| Crystal | System | Functional | Remark | Result |
|---|---|---|---|---|
| pristine W(110) | reaction [CHO2]* + Hf(NMe2)4 → NMe2* + [CHO2]Hf(NMe2)3* (Hf(NMe2)4 = tetrakis(dimethylamido)hafnium) at a full inhibitor layer of HCOOH (bound by HCOOH → CHO2* + ½ H2; 7.4 per nm²), less one molecule per cell,, 1.48 nm² of surface per supercell | r2SCAN+rVV10 | not checked against measurements; an unconfirmed saddle | transition-state energy relative to the separated reactants 0.91 eV; activation energy from the adsorbed state 1.86 eV |
| bare Ru(0001) | reaction [C4H10O3P]H* + Ru(EtCp)2 → [C4H10O3P]Ru(EtCp)* + EtCpH (Ru(EtCp)2 = bis(ethylcyclopentadienyl)ruthenium) at a full inhibitor layer of butylphosphonic acid (bound by BuPO3H2 → PC4H10O3* + ½ H2; 5.7 per nm²), less one molecule per cell,, 1.57 nm² cell | rev-vdW-DF2//r2SCAN+rVV10 | not checked against measurements; from a constrained structure, not a true saddle; the reference layer relaxed to a lower form | transition-state energy relative to the separated reactants 3.65 eV; activation energy from the adsorbed state 4.33 eV |
| a-SiO2 with an OH site density of 4.1 sites/nm² | reaction O-H* + MoF6 → O-MoF5* + HF at a full inhibitor layer of trimethoxy(propyl)silane (bound by Si(nPr)(OMe)3 + H* → SiC5H13O2* + CH4O; 2.8 per nm²), 1.45 nm² of surface per supercell | HSE06-D3(BJ)//r2SCAN+rVV10 | not checked against measurements; one patch of a glass that a learned potential made; the slab has a lower form | transition-state energy relative to the separated reactants 2.25 eV; activation energy from the adsorbed state 2.53 eV; energy of the adsorbed products relative to the separated reactants 1.97 eV; reaction energy from the separated reactants to the separated products 1.38 eV |
| bare noncrystalline Al2O3 | reaction Ru(EtCp)2 → Ru(EtCp)* + EtCp* (Ru(EtCp)2 = bis(ethylcyclopentadienyl)ruthenium), 1.11 nm² of surface per supercell | ωB97M-V//r2SCAN+rVV10 | r2SCAN+rVV10 missed its lab check on barriers; one patch of a glass that a learned potential made; the saddle covers only part of the step | transition-state energy relative to the separated reactants 0.69 eV |
| a-SiO_x with x = 1.75 (simulation cell: Si40O70) | reaction Si-O + HF → Si-F + H-O of one molecule with one Si-O bond, for cleavage of one representative 1.63 Å bond between the attacked Si, bound to 3 O and 1 Si, and the leaving O, bridging 2 Si at 147° | rev-vdW-DF2 on r2SCAN+rVV10 geometries | barely checked against measurements; the glass is a bond-switching model; probably about 0.2 eV too low, to judge by coupled cluster on molecules; the attacked bond doesn't fully break | barrier height ΔE‡ relative to the infinitely separated molecule and glass 1.14 eV; E_act with respect to the molecule's most favorable state next to the bond 1.40 eV |
| a-HfO2 with an OH site density of 6.7 sites/nm² | reaction Hf(NMe2)4 → HfC8H24N4(H)* (in which the surface's O-H bond parts, with what it took from the surface in brackets; Hf(NMe2)4 = tetrakis(dimethylamido)hafnium) at a full inhibitor layer of trimethoxy(propyl)silane (bound by Si(nPr)(OMe)3 + H* → SiC5H13O2* + CH4O; 2.5 per nm²), 1.19 nm² of surface per supercell | optB88-vdW//r2SCAN+rVV10 | not checked against measurements; an unconfirmed saddle; one patch of a glass that a learned potential made | transition-state energy relative to the separated reactants 0.25 eV; activation energy from the adsorbed state 1.17 eV; TS energy on the inhibited surface relative to that on the uninhibited surface, each at its best site 2.53 eV |
| a-Si3N4 with 4.3 NH2/nm² and 4.3 NH/nm² | reaction [C2H4S2]H* + MoCl5 → [C2H4S2]MoCl4* + HCl at a full inhibitor layer of 1,2-ethanedithiol (bound by ethanedithiol + NH2* → C2H5S2* + NH3; 3.4 per nm²), 1.16 nm² of surface per supercell | r2SCAN+rVV10 | not checked against measurements; its edge-sharing tetrahedra may be unusually reactive; one patch of a glass that a learned potential made; the reference layer relaxed to a lower form; the slab has a lower form | transition-state energy relative to the separated reactants -0.34 eV; activation energy from the adsorbed state 0.73 eV; energy of the adsorbed products relative to the separated reactants -0.98 eV; reaction energy from the separated reactants to the separated products -0.56 eV |
| F-doped silicon oxide (SiOF) with 7 at.% F (amorphous Si36F8O68 model) | reaction Si-F + HF → Si-F + HF of one molecule with one Si-F bond, one bond (1.58 Å) selected as representative, nearest neighbors of the attacked Si: F 1.58 Å, O 1.60 Å, O 1.60 Å, O 1.61 Å, leaving F bonded to 1 Si | r2SCAN on r2SCAN+rVV10 geometries | barely checked against measurements; the glass is a bond-switching model; probably about 0.2 eV too low, to judge by coupled cluster on molecules | barrier height ΔE‡ relative to the infinitely separated molecule and glass 1.29 eV; E_act with respect to the molecule's most favorable state next to the bond 1.57 eV |
| amorphous Ta2O5 with 4.7 OH per nm² | reaction O-[C5H13O2Si]* + HfCl4 → O-HfCl3* + [C5H13O2Si]Cl at a full inhibitor layer of trimethoxy(propyl)silane (bound by Si(nPr)(OMe)3 + H* → SiC5H13O2* + CH4O; 1.6 per nm²), 1.27 nm² cell | optB88-vdW//r2SCAN+rVV10 | not checked against measurements; one patch of a glass that a learned potential made; the slab has a lower form | transition-state energy relative to the separated reactants 0.46 eV; activation energy from the adsorbed state 1.96 eV; energy of the adsorbed products relative to the separated reactants -0.65 eV; reaction energy from the separated reactants to the separated products 0.72 eV |
| hydrogenated amorphous silicon carbide (SiC:H) with 42% H (modelled as Si40C44H60) | reaction Si-C + HF → Si-F + H-C of one molecule with one Si-C bond, mean over 3 typical bonds | rev-vdW-DF2 on r2SCAN+rVV10 geometries | barely checked against measurements; the glass is a bond-switching model; probably about 0.2 eV too low, to judge by coupled cluster on molecules; at some sites a higher saddle may lie on the way | barrier height ΔE‡ relative to the infinitely separated molecule and glass 1.89 eV; E_act with respect to the molecule's most favorable state next to the bond 1.80 eV |
| amorphous MoO3, OH coverage 4.1 nm⁻² (native MoOx model) | reaction O-H* + Ru(EtCp)2 → O-Ru(EtCp)* + EtCpH (Ru(EtCp)2 = bis(ethylcyclopentadienyl)ruthenium), 1.46 nm² of surface per supercell | HSE06-D3(BJ)//r2SCAN+rVV10 | r2SCAN+rVV10 missed its lab check on barriers; one patch of a glass that a learned potential made | transition-state energy relative to the separated reactants -0.15 eV |
| Cu2O(100) with 5.6 bridging OH per 100 Å² (model for the native oxide on copper) | reaction [C5H7O2]* + Ru(tmm)(CO)3 → [C5H7O2]Ru(tmm)(CO)2* + CO (Ru(tmm)(CO)3 = tricarbonyl(trimethylenemethane)ruthenium) at a full inhibitor layer of acetylacetone (enol) (bound by Hacac + OH* → C5H7O2* + H2O; 2.8 per nm²), 1.43 nm² of surface per supercell | optB88-vdW//r2SCAN+rVV10 | not checked against measurements; an unconfirmed saddle | transition-state energy relative to the separated reactants 1.59 eV; activation energy from the adsorbed state 2.15 eV |